According to HSE06 hybrid DFT, tetragonal CsRbNa2SeTe (#99) (remark: doubtful: it includes the strain energy of another functional's geometry) has a mixing enthalpy with respect to P4mm Rb2Na2SeTe and P4mm Cs2Na2SeTe of 0.486 meV atom⁻¹.